| Formula | Space group | System | Method | Remark | Surface energy [J/m²] |
|---|---|---|---|---|---|
| MnCoSi2 | #4 | (20-1) surface plane | DFT-r2SCAN | - | 1.83 |
| CdInSbTe | #160 | (01-18) surface plane | r2SCAN+rVV10 | - | 0.46 |
| Ca2SiS4 | #62 | (210) surface plane | DFT-r2SCAN | - | 0.65 |
| GaAl3N4 | Pm | (013) surface | DFT-r2SCAN | - | 2.37 |
| CuAu I | - | (100) surface plane | DFT-r2SCAN | - | 1.29 |
| Ta2Cr2C3 | #12 | (201) surface plane | DFT-r2SCAN | - | 2.01 |
| Hf5AgSn3 | #193 | (11-22) surface plane | DFT-r2SCAN | - | 1.53 |
| FeSi-type OsSi | P213 | (110) surface | DFT-r2SCAN | - | 2.41 |
| Ca2Pd2Ge | Fdd2 | (110) surface | DFT-r2SCAN | - | 1.05 |
| TiNb2C2 | R-3m | (0001) surface | DFT-r2SCAN | - | 2.68 |
| AgZnInTe3 | #20 | (101) surface plane | r2SCAN+rVV10 | - | 0.40 |
| Lu6Ni2Sn | Immm | (110) surface, no spin | DFT-PBEsol | - | 1.25 |
| Cs2SiP2 | Ibam | (100) surface | DFT-r2SCAN | - | 0.16 |
| AgGa2Te3I | Cm | (10-1) surface | DFT-r2SCAN | may be polar | 0.30 |
| Lu4Hf3O12 | #2 | (01-1) surface plane | DFT-r2SCAN | - | 1.16 |
| Au7ZnAl2 | #139 | (114) surface plane | DFT-r2SCAN | perhaps lowered by a distortion | 0.89 |
| V6NiGa | #200 | (111) surface plane | DFT-r2SCAN | - | 2.55 |
| TaMoB2 | #38 | (111) surface plane | DFT-r2SCAN | - | 2.84 |
| Ga3AlO6 | #2 | (010) surface plane | DFT-r2SCAN | - | 0.75 |
| TaCu2 | #191 | (10-10) surface plane | DFT-r2SCAN | - | 2.58 |
| Sc3CuGa2 | #164 | (01-11) surface plane | DFT-r2SCAN | - | 1.42 |
| A-La2O3 | - | (11-22) surface plane | DFT-r2SCAN | - | 1.00 |
| Au2I3Cl | P-1 | (10-1) surface | r2SCAN+rVV10 | - | 0.21 |
| CaNi4In6 | #121 | (310) surface plane, NSP calculation | DFT-r2SCAN | - | 1.16 |